Computed values

When a neutral oxygen monovacancy (site 2 of 2) in Sr$_2$ZrTiO$_6$ [No. 87] (supercell size: 40 atoms) is calculated with PBEsol0 (remark: doubtful: the moment doesn't fit the electron count, so bands are partly filled on this k-mesh), the calculated maximum gap around the Fermi energy is 2.895 eV, the calculated HOMO-LUMO energy gap ΔE$_{HL}$ is 0.000 eV, the total spin magnetic moment of the cell is 1.5 Bohr magnetons and the largest local spin magnetic moment μ$_{spin}$ is 0.105 Bohr magnetons.

We ran GGA-PBEsol on an orthorhombic CoTe$_2$(010) slab [No. 58] (6.3 Å thick) (remark: doubtful) and found that its N(E) within ~0.2 eV of E$_F$ is 0.565 states/eV per atom, its spin polarisation of the electronic states near the Fermi level is -38.75 % and its largest local spin magnetic moment μ$_{spin}$ is 0.758 Bohr magnetons.

When a neutral titanium monovacancy (site 1 of 3) in Ti$_5$V$_3$Si$_8$ [No. 65] (32-atom supercell, elemental reference states) is calculated with PET-OMAD-S (machine-learned potential), the formation enthalpy is 1.36 eV.

When neutral copper in an interstitial position in Ge$_2$BiSb$_3$Te$_8$ [No. 1] (28-atom supercell, elemental reference states) is calculated with DFT-LDA (remark: doubtful: it includes the strain energy of another functional's geometry), the formation enthalpy is 0.48 eV.